Computed values

Compound, Space group, Case, Method, Remark, Result
AgInTiS3, No. 63, "(001) facet, top layer a half layer of AgInS, then S", DFT-r2SCAN, -, "shift of the outer Ag atoms toward the vacuum, relative to the slab midplane -0.51 Å; shift of the outer In atoms toward the vacuum, relative to the slab midplane -0.17 Å; shift of the outer S atoms toward the vacuum, relative to the slab midplane 0.24 Å"
RhAsO4, I41md, "(110) surface, ending in 2 O over RhAs, from the bulk band edges", DFT-HSE06, -, electron affinity 6.0 eV
2H-MoSe2, No. 194, Br_Se, r2SCAN+rVV10 with HSE06 band edges, -, emission FWHM at 300 K for hole capture in charge state 0 0.18 eV
Na3Ca2BiO6, No. 70, "(010) facet, top layer O, then Na3Ca2BiO4", DFT-r2SCAN, -, E_surf 0.8 J m-2
orthorhombic Sc2W3O12, -, "vanadium on the scandium site, growth conditions most conducive to defect formation", r2SCAN with HSE06 band edges, -, E_form (EF at midgap) 0.45 eV
Ca3YSe4, Cmmm, "(010) surface, ending in Ca2Se2 over CaYSe2", r2SCAN+rVV10, -, WF 2.1 eV
RbDyO2, R-3m, O vacancy, r2SCAN with HSE06 band edges, further charges may be stable, emission FWHM at 300 K for hole capture in charge state +1 0.53 eV
beta-Ga2O3, No. 12, "Se_O, 4i, frac. coords. 0.16 0 0.61, growth conditions minimizing the defect's E_form", r2SCAN with HSE06 band edges, further charges may be stable, E_form (EF at midgap) 2.21 eV